[hybrid DFT (HSE06)] monoclinic Bi2Pb4IBr [P2/m, No. 10] (remark: doubtful: it includes the strain energy of another functional's geometry): mixing energy relative to Pb2BiI and Pb2BiBr in the R-3m structure = 4.044 meV/atom